{"formula": "monoclinic Pd5Ag7", "sg": "C2/m, monoclinic", "xc": "SevenNet-0 (machine-learned potential)", "remark": "without LO-TO splitting", "highest optical phonon frequency at Γ [cm^-1]": 180}